Computed values

| Crystal | Symmetry | Case | Functional | Remark | Result |
|---|---|---|---|---|---|
| bare Ge(100) slab with p(2×2) buckled dimer rows | - | etch step CH3Cl(g) → CH3 (on 1 Ge) + Cl (on 1 Ge) (CH3Cl breaking its C-Cl bond), 1.28 nm^2 surface supercell | r2SCAN+rVV10 | not checked against measurements | E_ads of the reactant prior to reaction (more negative = stronger binding) -0.56 eV; reaction energy ΔEr from the isolated reactants to the product -2.38 eV |
| TaMoN | #129 | - | PBEsol | not checked against measurements; the lattice has imaginary phonons at 295 K in one or more functionals | spin-summed Fermi surface area 24.2 Å⁻²; average Fermi velocity 8.30 ×10⁵ m/s; Fermi-level DOS per atom 0.235 states/(eV atom) |
| the product complex of the gas-phase protolysis Rh(CH2CHCH2)(CO)2 + HCOOH → Rh(HCOO)(CO)2 + CH3CHCH2 | - | singlet | r2SCAN-D4//ωB97X-D3(BJ) | not checked against measurements | relative enthalpy ΔH at 298 K (isolated reactants taken as zero) -57.7 kJ/mol |
| reaction Mo((CH3)3CN)2(N(CH3)2)2* → Mo((CH3)3CN)(N(CH3)2)2* + (CH3)3CN* on Mo(110) precovered with 3.4 N(CH3)2 per nm² | - | cell cross-section 1.75 nm^2 | harmonic transition-state theory on r2SCAN+rVV10//rev-vdW-DF2 | the same calculation in rev-vdW-DF2 missed its lab check on clean surfaces' barriers; may be too fast, as any rise to the separated fragments isn't counted | log10 kf(200 °C) in s⁻¹ -2.1; log10 kf(300 °C) in s⁻¹ -0.9; log10 kf(400 °C) in s⁻¹ -0.1; common logarithm of the reaction probability per surface collision from the gas phase at 300 °C, layer blocking not included -14.5 |
| Si | Fd-3m | under a constant hydrostatic pressure of 4 GPa, in tension along [111], other stresses relaxed, stress and strain counted from the hydrostatic state | r²SCAN | - | separation of the neighboring silicon atoms pulled apart most under tensile loading to 0% strain 2.326 angstrom; separation of the neighboring silicon atoms pulled apart most under tensile loading to 1% strain 2.339 angstrom; separation of the neighboring silicon atoms pulled apart most under tensile loading to 2.5% strain 2.360 angstrom; separation of the neighboring silicon atoms pulled apart most under tensile loading to 5% strain 2.399 angstrom; separation of the neighboring silicon atoms pulled apart most under tensile loading to 7.5% strain 2.443 angstrom; separation of the neighboring silicon atoms pulled apart most under tensile loading to 10% strain 2.492 angstrom |
| polar o-phase (Pca21) HfO₂ (100) film with 3 layers of metal ions and vacuum on both sides | - | polar axis [001], no adsorbates | r2SCAN on r2SCAN+rVV10 geometries | not checked against measurements; it may have no barrier to the lower form; only metastable | γ_surf (mean of both faces) 2.48 J/m^2; ΔE vs. bulk monoclinic (P21/c) 1367.9 meV per cation; magnitude of the vacuum potential step across the slab 0.00 eV |
| Si₀.₅Ge₀.₅(100) with Si–OH and Ge–H on every dimer, alternating between the two sides of the row | - | etch step (*Ge)(*GeH)(*Si)Si(OH) + HF(g) + H2O(g) → (*GeH)(*Si)SiF(OH) + *GeH + H2O(g) (HF breaking the Si-Ge back bond, with H2O as the proton's relay), reactant geometry at Si: r(Si–O) = 1.66, r(Si–Si) = 2.36, r(Si–Ge) = 2.39 and 2.47 Å, scissile bond 2.39 Å, A_cell = 1.22 nm² | transition-state theory on r2SCAN+rVV10 | this method missed its lab check on barriers; one random arrangement of the alloy | decadic logarithm of the barrier-crossing rate constant in s⁻¹ from the adsorbed state at 25 °C -15.7; decadic logarithm of the barrier-crossing rate constant in s⁻¹ from the adsorbed state at 250 °C -3.6; decadic logarithm of the barrier-crossing rate constant in s⁻¹ from the adsorbed state at 600 °C 2.9 |
| gaseous Nb(NtBu)Cl2 | - | name: (tert-butylimido)dichloroniobium | ωB97M-V without VV10//ωB97X-D3(BJ) | - | permanent dipole moment 2.43 D |
| ZnInGaO₄ | #160 | Fe_In center, ordered structure, neutral charge state, 5 unpaired electrons, defect concentration 1×10²⁰ cm⁻³ | PBEsol (partly with r2SCAN force constants) + T-matrix and Boltzmann transport | the same calculation in r2SCAN missed its lab check; leaves out scattering by the defect's spin or reorientation; the real, disordered material conducts heat much less well | average rate of phonon scattering by defects at 0.5 THz from bond-stiffness changes alone 0.0045 ns⁻¹; average rate of phonon scattering by defects at 1 THz from bond-stiffness changes alone 0.069 ns⁻¹; average rate of phonon scattering by defects at 1.5 THz from bond-stiffness changes alone 0.35 ns⁻¹; average rate of phonon scattering by defects at 2 THz from bond-stiffness changes alone 1.8 ns⁻¹; average rate of phonon scattering by defects at 3 THz from bond-stiffness changes alone 18 ns⁻¹; average rate of phonon scattering by defects at 4 THz from bond-stiffness changes alone 36 ns⁻¹ |
| OH-terminated amorphous SiO₂ (4.1 OH nm⁻²) | - | Si atom (in C2H6ClSi; bonded to 2 C and Cl, and to O of the surface) of the adsorbed product of the step O-H* + SiMe3Cl → O-SiMe2Cl* + CH4, adsorbed at an areal density of 0.69/nm² | HSE06 ΔSCF on r2SCAN+rVV10 geometries | not checked against measurements; one small patch, and a learned potential made the glass; the surface is metastable, as it has a lower form; the product may have lower forms | Si 2p3/2 XPS chemical shift vs. Si bonded to 3 C and one Cl in gas-phase TMCS 0.93 eV |
| 7 at.% F-doped silica glass (SiOF) modeled as Si₃₆F₈O₆₈ | - | one HF molecule | transition-state theory on PBE0-D3(BJ) on r2SCAN+rVV10 geometries | not checked against measurements; the glass is a bond-switching model; uncertain by an order of magnitude or more; a real film may be far more permeable; in some cells the gas only turns or shifts at the saddle | base-10 logarithm of the dilute-gas permeability P in mol/(m s Pa) at 200 °C, median across 5 cells -15.5; base-10 logarithm of the dilute-gas permeability P in mol/(m s Pa) at 400 °C, median across 5 cells -15.3; base-10 logarithm of the dilute-gas permeability P in mol/(m s Pa) at 900 °C, median across 5 cells -14.9 |
| pristine Ru(0001) | - | bis(ethylcyclopentadienyl)ruthenium adsorbed on a full inhibitor layer of bis(dimethylamino)dimethylsilane (bound by SiMe2(NMe2)2 → SiC6H17N2* + ½ H2; 1.9 per nm²), surface cell area 1.57 nm², p = 10 Pa | transition-state theory on optB88-vdW//r2SCAN+rVV10 | not checked against measurements; with estimated vibrations | log10 θeq of the intact molecule at 250 °C, neglecting reactions -6.5 |
| reaction MoF6* + SiH3* → MoF5* + SiH3F* on Si-terminated hexagonal MoSi2(10-11) | - | - | rev-vdW-DF2 | this method puts whole depositions too far uphill; the surface itself rearranges | surface reaction energy ΔE, each adsorbate in its own cell -0.26 eV |
| HfZrO4 | P21 | S on O's site, an ordered alloy, on the 2a site with 2 Zr + 1 Hf + 1 O neighbours at a mean 2.21 Å, with the pure elements as reservoirs | HSE06 | not checked against measurements | defect formation energy at the valence band maximum (q = -2) 15.75 eV |
| otherwise clean (2×4)-reconstructed (001) surface of GaP with mixed dimers | - | reaction C2H5* → H* + C2H4(g) (β-hydride elimination; the group's β H atom goes to a surface P atom that is bonded to its site) at the two atoms of one dimer (Ga-C2H5 and bare P), periodic surface cell, 2.36 nm² | RPBE//r2SCAN+rVV10 | not checked against measurements | activation energy 1.15 eV; activation energy of the reverse reaction starting from the adsorbed products 0.35 eV; ΔE‡_overall, largest rise from any state to a subsequent one, desorption step included 1.15 eV |
| (100)-cut slab of θ-Al₂O₃ (C2/m) with 6 cationic layers and vacuum on both sides | - | Miller indices based on a 11.8 × 2.9 × 5.6 Å unit cell, relaxed in-plane lattice constants, areas taken before relaxation, unpassivated | one-shot HSE06 on r2SCAN+rVV10 orbitals and geometries | not checked against measurements | γ_surf (mean of both faces) 0.65 J/m^2; energy relative to the bulk α (corundum, R-3c) phase 155.7 meV per cation; energy of the crystal that it was cut from relative to the bulk α (corundum, R-3c) phase 45.1 meV per cation |